Compound & Case & Theory & Remark & Result \\
\hline
P-4m2 AlGaAs2(100) [zincblende (110)] on Ibam Ba2ZnAs2(010) & - & r²SCAN+rVV10 with HSE06 band edges & - & barrier height for holes going from AlGaAs$_{2}$ to Ba$_{2}$ZnAs$_{2}$ -0.76 eV; barrier height for electrons going from Ba$_{2}$ZnAs$_{2}$ to AlGaAs$_{2}$ -0.13 eV \\
InGaAs$_{2}$/a-Mg$_{2}$Y$_{2}$O$_{5}$ interface & - & r²SCAN with hybrid band edges & a learned potential made the glass; this method failed its lab check & electron injection barrier 2.428 eV; hole injection barrier 2.721 eV \\
WSi$_{2}$(110)/Si(001) interface with Sc substituted for W & sheet concentration of 1.12×10¹⁴ atoms/cm² & HSE06 hybrid DFT & another sort of site lies lower; a lone dopant may differ; an idealized interface; the same calculation in r2SCAN failed its lab check & segregation energy from bulk WSi$_{2}$ -0.89 eV; change in n-type Schottky barrier height (doped − undoped) 0.02 eV \\
BiOBr in bilayer form & - & r²SCAN+rVV10 & - & interfacial work of separation 0.308 J/m^2; shear stiffness K$_{s}$ 25.3 GPa/nm; interlayer distance between facing atomic planes 2.599 Å \\